Computed values

Formula  Case  Theory  Result
Mn + Ag system (two neutral atoms in free space)  lowest electronic state found, unrestricted calculation  scalar-relativistic r2SCAN  expectation value of S² at a separation of 1.2 Å 2.01; expectation value of S² at a separation of 1.3 Å 6.02; expectation value of S² at a separation of 1.4 Å 6.02; expectation value of S² at a separation of 1.5 Å 12.03; expectation value of S² at a separation of 1.6 Å 12.03; expectation value of S² at a separation of 1.8 Å 12.03
V + Bi system (two neutral atoms in free space)  lowest electronic state found, unrestricted calculation  scalar-relativistic r2SCAN  expectation value of S² at a separation of 0.7 Å 0.00; expectation value of S² at a separation of 0.8 Å 0.00; expectation value of S² at a separation of 0.9 Å 0.00; expectation value of S² at a separation of 1 Å 0.00; expectation value of S² at a separation of 1.1 Å 0.00; expectation value of S² at a separation of 1.2 Å 6.16
Mg + Ti system (two neutral atoms in free space)  lowest electronic state found, unrestricted calculation  scalar-relativistic r2SCAN  expectation value of S² at a separation of 1.6 Å 6.19; expectation value of S² at a separation of 1.8 Å 6.23; expectation value of S² at a separation of 2 Å 6.03; expectation value of S² at a separation of 2.2 Å 6.01; expectation value of S² at a separation of 2.4 Å 6.01; expectation value of S² at a separation of 2.6 Å 6.02
Be + Ge system (two neutral atoms in free space)  lowest electronic state found, unrestricted calculation  scalar-relativistic r2SCAN  expectation value of S² at a separation of 0.8 Å 0.00; expectation value of S² at a separation of 0.9 Å 0.00; expectation value of S² at a separation of 1 Å 0.00; expectation value of S² at a separation of 1.1 Å 2.01; expectation value of S² at a separation of 1.2 Å 2.01; expectation value of S² at a separation of 1.3 Å 2.01
an isolated pair of neutral K and Lu atoms  lowest electronic state found, spin-unrestricted  scalar-relativistic r2SCAN  expectation value of S² at a separation of 0.7 Å 0.00; expectation value of S² at a separation of 0.8 Å 0.00; expectation value of S² at a separation of 0.9 Å 0.00; expectation value of S² at a separation of 1 Å 2.01; expectation value of S² at a separation of 1.1 Å 1.01; expectation value of S² at a separation of 1.2 Å 1.01
Be + Pb system (two neutral atoms in free space)  lowest electronic state found, unrestricted calculation  scalar-relativistic r2SCAN  expectation value of S² at a separation of 0.45 Å 0.00; expectation value of S² at a separation of 0.5 Å 0.00; expectation value of S² at a separation of 0.6 Å 2.01; expectation value of S² at a separation of 0.7 Å 2.01; expectation value of S² at a separation of 0.8 Å 2.01; expectation value of S² at a separation of 0.9 Å 2.01
Ne + W system (two neutral atoms in free space)  lowest electronic state found, unrestricted calculation  scalar-relativistic r2SCAN  expectation value of S² at a separation of 1.2 Å 0.00; expectation value of S² at a separation of 1.3 Å 6.05; expectation value of S² at a separation of 1.4 Å 6.05; expectation value of S² at a separation of 1.5 Å 6.04; expectation value of S² at a separation of 1.6 Å 6.04; expectation value of S² at a separation of 1.8 Å 6.06
P + Se system (two neutral atoms in free space)  lowest electronic state found, unrestricted calculation  scalar-relativistic r2SCAN  expectation value of S² at a separation of 0.2 Å 0.75; expectation value of S² at a separation of 0.25 Å 8.75; expectation value of S² at a separation of 0.3 Å 0.75; expectation value of S² at a separation of 0.35 Å 3.76; expectation value of S² at a separation of 0.4 Å 3.76; expectation value of S² at a separation of 0.45 Å 3.76
Mg + As system (two neutral atoms in free space)  lowest electronic state found, unrestricted calculation  scalar-relativistic r2SCAN  expectation value of S² at a separation of 1.1 Å 0.76; expectation value of S² at a separation of 1.2 Å 0.76; expectation value of S² at a separation of 1.3 Å 0.76; expectation value of S² at a separation of 1.4 Å 0.76; expectation value of S² at a separation of 1.5 Å 0.76; expectation value of S² at a separation of 1.6 Å 0.81
an isolated pair of neutral Cs and Lu atoms  lowest electronic state found, spin-unrestricted  scalar-relativistic r2SCAN  expectation value of S² at a separation of 0.9 Å 0.00; expectation value of S² at a separation of 1 Å 0.00; expectation value of S² at a separation of 1.1 Å 0.00; expectation value of S² at a separation of 1.2 Å 0.00; expectation value of S² at a separation of 1.3 Å 2.01; expectation value of S² at a separation of 1.4 Å 1.01
La + Tl system (two neutral atoms in free space)  lowest electronic state found, unrestricted calculation  scalar-relativistic r2SCAN  expectation value of S² at a separation of 2.6 Å 6.01; expectation value of S² at a separation of 2.8 Å 6.01
an isolated pair of neutral V and Tl atoms  lowest electronic state found, spin-unrestricted  scalar-relativistic r2SCAN  expectation value of S² at a separation of 0.3 Å 0.00; expectation value of S² at a separation of 0.35 Å 0.00; expectation value of S² at a separation of 0.4 Å 0.00; expectation value of S² at a separation of 0.45 Å 0.00; expectation value of S² at a separation of 0.5 Å 0.00; expectation value of S² at a separation of 0.6 Å 2.04
Li + Ne system (two neutral atoms in free space)  lowest electronic state found, unrestricted calculation  scalar-relativistic r2SCAN  expectation value of S² at a separation of 1.2 Å 0.75; expectation value of S² at a separation of 1.3 Å 0.75; expectation value of S² at a separation of 1.4 Å 0.75; expectation value of S² at a separation of 1.5 Å 0.75; expectation value of S² at a separation of 1.6 Å 0.75; expectation value of S² at a separation of 1.8 Å 0.75
an isolated pair of neutral P and Cs atoms  lowest electronic state found, spin-unrestricted  scalar-relativistic r2SCAN  expectation value of S² at a separation of 2 Å 0.00; expectation value of S² at a separation of 2.2 Å 0.00; expectation value of S² at a separation of 2.4 Å 2.01; expectation value of S² at a separation of 2.6 Å 2.01
an isolated pair of neutral Cu and W atoms  lowest electronic state found, spin-unrestricted  scalar-relativistic r2SCAN  expectation value of S² at a separation of 1.4 Å 8.77; expectation value of S² at a separation of 1.5 Å 8.77; expectation value of S² at a separation of 1.6 Å 8.77; expectation value of S² at a separation of 1.8 Å 8.77; expectation value of S² at a separation of 2 Å 8.77; expectation value of S² at a separation of 2.2 Å 8.78
Mg + Te system (two neutral atoms in free space)  lowest electronic state found, unrestricted calculation  scalar-relativistic r2SCAN  expectation value of S² at a separation of 0.2 Å 0.00; expectation value of S² at a separation of 0.25 Å 0.00; expectation value of S² at a separation of 0.3 Å 2.01; expectation value of S² at a separation of 0.35 Å 2.00; expectation value of S² at a separation of 0.45 Å 2.01; expectation value of S² at a separation of 0.5 Å 2.01
an isolated pair of neutral P and Cl atoms  lowest electronic state found, spin-unrestricted  scalar-relativistic r2SCAN  expectation value of S² at a separation of 1.6 Å 2.01; expectation value of S² at a separation of 1.8 Å 2.01
an isolated pair of neutral Sc and Xe atoms  lowest electronic state found, spin-unrestricted  scalar-relativistic r2SCAN  expectation value of S² at a separation of 3.25 Å 1.27; expectation value of S² at a separation of 3.5 Å 1.25; expectation value of S² at a separation of 3.75 Å 1.24
Br + Cs system (two neutral atoms in free space)  lowest electronic state found, unrestricted calculation  scalar-relativistic r2SCAN  expectation value of S² at a separation of 1.3 Å 2.00; expectation value of S² at a separation of 1.4 Å 2.00; expectation value of S² at a separation of 1.5 Å 0.00; expectation value of S² at a separation of 1.6 Å 0.16; expectation value of S² at a separation of 1.8 Å 0.00; expectation value of S² at a separation of 2 Å 0.00
Si + Fe system (two neutral atoms in free space)  lowest electronic state found, unrestricted calculation  scalar-relativistic r2SCAN  expectation value of S² at a separation of 1.1 Å 0.00; expectation value of S² at a separation of 1.2 Å 2.02; expectation value of S² at a separation of 1.3 Å 2.03; expectation value of S² at a separation of 1.4 Å 2.04; expectation value of S² at a separation of 1.5 Å 2.07; expectation value of S² at a separation of 1.6 Å 2.16
an isolated pair of neutral O and Cu atoms  lowest electronic state found, spin-unrestricted  scalar-relativistic r2SCAN  expectation value of S² at a separation of 0.4 Å 0.76; expectation value of S² at a separation of 0.45 Å 0.76; expectation value of S² at a separation of 0.5 Å 0.76; expectation value of S² at a separation of 0.6 Å 0.76; expectation value of S² at a separation of 0.7 Å 0.77; expectation value of S² at a separation of 0.8 Å 0.77
Ge + Tl system (two neutral atoms in free space)  lowest electronic state found, unrestricted calculation  scalar-relativistic r2SCAN  expectation value of S² at a separation of 1.4 Å 0.76; expectation value of S² at a separation of 1.5 Å 0.76; expectation value of S² at a separation of 1.6 Å 0.76; expectation value of S² at a separation of 1.8 Å 0.76; expectation value of S² at a separation of 2 Å 3.76; expectation value of S² at a separation of 2.2 Å 3.76
O + Bi system (two neutral atoms in free space)  lowest electronic state found, unrestricted calculation  scalar-relativistic r2SCAN  expectation value of S² at a separation of 0.5 Å 3.76; expectation value of S² at a separation of 0.6 Å 3.76; expectation value of S² at a separation of 0.7 Å 0.76; expectation value of S² at a separation of 0.8 Å 0.76; expectation value of S² at a separation of 0.9 Å 3.76; expectation value of S² at a separation of 1 Å 3.76
an isolated pair of neutral Ba and Bi atoms  lowest electronic state found, spin-unrestricted  scalar-relativistic r2SCAN  expectation value of S² at a separation of 1.5 Å 0.75; expectation value of S² at a separation of 1.6 Å 0.75; expectation value of S² at a separation of 1.8 Å 0.75; expectation value of S² at a separation of 2 Å 0.75; expectation value of S² at a separation of 2.2 Å 0.76; expectation value of S² at a separation of 2.4 Å 0.76